{"compound": "KO2Tl", "space_group": "R-3m", "method": "GGA-PBEsol", "bulk modulus [GPa]": 83}
{"compound": "ordered Cs0.75Rb0.25I", "space_group": "Pm-3m", "method": "PET-OMAD-S (machine-learned potential)", "bulk modulus [GPa]": 9}